the thallium tin iodide Tl$_6$SnI$_{10}$ (space group P$\bar{3}$1m) was studied in HSE06, on r²SCAN+rVV10's cells, where its dE_g/d(ln V) (HSE06) equals 5.14 eV and its dE_g/dP (HSE06) equals -264.6 meV per GPa.